Simulation summary

Within RPBE//rev-vdW-DF2, cyclo[CH(Si)CHCHCHCH]* on Si-terminated IrSi(011) (lattice axes b < a < c) (remark: the same calculation in rev-vdW-DF2 missed its lab check) is found to have an energy of formation from SiH4(g), CH4(g) and H2(g) of 5.84 eV.

Within RPBE//rev-vdW-DF2, adsorbed MoBr on Mo(111) (remark: the same calculation in rev-vdW-DF2 missed its lab check) is found to have a reaction energy of formation from solid molybdenum, gaseous HBr and gaseous H2 of -1.91 eV.

CH2C(O)CHCCHC adsorbed on Ir(111) was studied in rev-vdW-DF2 (remark: this method missed its lab check), where its energy of formation from CH4(g), H2O(g) and H2(g) equals 5.93 eV.

Within RPBE//rev-vdW-DF2, Ru(cyclo[CCHCHCHCH])Cp adsorbed on Ru(10-11) (remark: the same calculation in rev-vdW-DF2 missed its lab check) is found to have a reaction energy of formation from solid ruthenium, gaseous CH4 and gaseous H2 of 11.57 eV.

Within DD-PBE0, N on O's site in amorphous In-Ga oxide (In:Ga = 1:2) (at an O site originally bonded to Ga at 1.90 Å, Ga at 1.90 Å, Ga at 1.97 Å, In at 2.54 Å, Fermi level at the conduction band minimum, against ½N2 and ½O2) (remark: a learned potential made the glass; not checked against measurements, and a related check on crystals missed; a single hole may be bound too weakly; one site in one model) is found to have an E_f (q = 0) of 4.83 eV.

H interstitial near the nitrided SiO2/4H-SiC interface on the polar faces (1.1 Å into the amorphous SiO2 from interface 1, the Si face, (0001), of 4H-SiC against nitrided SiO2, bonded to 1 C at charge +2, bonded to 1 Si at charge -1, Fermi level at the VBM of 4H-SiC, against H2 molecules) was studied in DFT (r2SCAN) (remark: one site in one model; includes a wider rearrangement of the stack; not checked against measurements), where its E_f (q = +2) equals -1.40 eV.

cyclo[CH2CH2CH2CHCHCH] adsorbed on Mo/Si-terminated tetragonal MoSi2(110) was studied in rev-vdW-DF2 (remark: this method missed its lab check), where its formation energy relative to CH4(g) and H2(g) equals 4.44 eV.

a single N2 molecule in an interstitial position in amorphous 1:2 Ga-Zn oxide (site beside a cavity, molecular N2 when q = 0, no metal–N bond at either end, n-type limit with EF at the CBM, vs. N2 gas) was studied in HSE06 (relaxed in HSE06) (remark: a learned potential made the glass; not checked against measurements; without dispersion; one site in one model), where its E_f (q = 0) equals 0.51 eV.

Within HISS, F on O's site in amorphous Ga-Zn oxide (Ga:Zn = 2:1) (at an O site originally bonded to Zn at 1.93 Å, Ga at 1.93 Å, Ga at 1.95 Å, Zn at 2.08 Å, Fermi level at the conduction band minimum, against ½F2 and ½O2) (remark: a learned potential made the glass; not checked against measurements; one site in one model; may include the glass's own relaxation) is found to have an E_f (q = +1) of 0.27 eV and an E_f (q = -1) of -0.11 eV.

adsorbed CH2 on Rh(211) was studied in RPBE//rev-vdW-DF2 (remark: the same calculation in rev-vdW-DF2 missed its lab check), where its formation energy relative to CH4(g) and H2(g) equals 0.89 eV.

Within r2SCAN+rVV10//rev-vdW-DF2, CHCCHCHC adsorbed on Si-terminated C49-TiSi2(021) (axes a < c < b) (remark: the same calculation in rev-vdW-DF2 missed its lab check) is found to have a formation energy relative to CH4(g) and H2(g) of 6.27 eV.

Within hybrid DFT (HSE06), a single O2 molecule in an interstitial position in amorphous 1:2 In-Zn oxide (at a site beside a void where it rests at charge 0 as a triplet O2 molecule, with O bonded to In at 2.52 Å, In at 2.55 Å, and O bonded to Zn at 2.49 Å, Fermi level at the conduction band minimum, against O2 gas) (remark: a learned potential made the glass; not checked against measurements, and a related check on crystals missed; without dispersion; one site in one model) is found to have an E_f (q = 0) of 1.78 eV and an E_f (q = -1) of 1.00 eV.

Within DD-PBE0, the O2 interstitial in amorphous InGaZnO4 with a low mass density of 5.53 g cm⁻³ (EF at the conduction band minimum, O2 gas reservoir, average for sites adjoining voids) (remark: a learned potential made the glass; not checked against measurements, and a related check on crystals missed; without dispersion) is found to have an E_f (q = 0) of 0.46 eV, an E_f (q = -1) of -0.44 eV and an E_f (q = -2) of -1.12 eV.

Ir(cyclo[C(CHCH3)CHCHCHCH]) adsorbed on Al/Ir-terminated IrAl(110) was studied in optB88-vdW//rev-vdW-DF2 (remark: the same calculation in rev-vdW-DF2 missed its lab check), where its reaction energy of formation from solid iridium, gaseous CH4 and gaseous H2 equals 6.91 eV.

CH3CHC on the Sc/Si-terminated ScSi(010) surface (c < a < b setting) was studied in RPBE//rev-vdW-DF2 (remark: the same calculation in rev-vdW-DF2 missed its lab check), where its formation energy relative to CH4(g) and H2(g) equals 3.86 eV.

CH3C(C)CH adsorbed on the Si-terminated Mo3Si(110) surface was studied in rev-vdW-DF2 (remark: this method missed its lab check), where its formation energy relative to CH4(g) and H2(g) equals 3.56 eV.

Within HISS, the N_O defect in a-In-Ga-Zn-O with a cation ratio of In:Ga:Zn = 5:1:3 (EF at CBM, vs. ½N2 and ½O2, original O-site coordination: 1 Ga (1.88 Å) + 3 In (2.16, 2.18, 2.23 Å)) (remark: a learned potential made the glass; not checked against measurements, and a related check on crystals missed; a single hole may be bound too weakly; one site in one model) is found to have an E_f (q = 0) of 5.30 eV.

H_i in a-In-Ga-Zn-O (In:Ga:Zn = 1:4:1) (mean across 6 OH sites, each with 1 In and 1 Ga next to its O, Fermi level at the bottom of the conduction band, with respect to ½H2) was studied in hybrid DFT (HSE06) (remark: a learned potential made the glass; not checked against measurements), where its E_f (q = +1) equals -0.50 eV.

Within HISS, F on O's site in amorphous Ga-Zn oxide (Ga:Zn = 5:1) (at an O site originally bonded to Ga at 1.81 Å, Ga at 1.87 Å, Ga at 1.96 Å, Fermi level at the conduction band minimum, against ½F2 and ½O2) (remark: a learned potential made the glass; not checked against measurements; one site in one model) is found to have an E_f (q = +1) of 0.25 eV.

adsorbed CF3C(O)CCO on Cu(111) was studied in optB88-vdW//rev-vdW-DF2 (remark: the same calculation in rev-vdW-DF2 missed its lab check), where its formation energy ΔEf with respect to gaseous H2O, CH4, HF and H2 equals 7.56 eV.

adsorbed CoCl on Co(0001) was studied in RPBE//rev-vdW-DF2 (remark: the same calculation in rev-vdW-DF2 missed its lab check), where its reaction energy of formation from solid cobalt, gaseous HCl and gaseous H2 equals -0.27 eV.

a V_O+2H complex in a-InGaZnO (In:Ga:Zn = 1:2:1) (site-averaged, EF at the CBM, relative to ½O2 and ½H2) was studied in HSE06 (relaxed in HSE06) (remark: a learned potential made the glass; not checked against measurements), where its E_f (q = +2) equals 2.76 eV and its E_f (q = 0) equals 3.74 eV.

Within RPBE//rev-vdW-DF2, CH2CCHCCH2 adsorbed on the (010) surface of NiSi with mixed Ni/Si termination (lattice parameters b < a < c) (remark: the same calculation in rev-vdW-DF2 missed its lab check) is found to have a formation energy relative to CH4(g) and H2(g) of 6.05 eV.

Within optB88-vdW//rev-vdW-DF2, CHCHC adsorbed on the Si-terminated TiSi(210) surface (b < c < a) (remark: the same calculation in rev-vdW-DF2 missed its lab check) is found to have a formation energy relative to CH4(g) and H2(g) of 3.36 eV.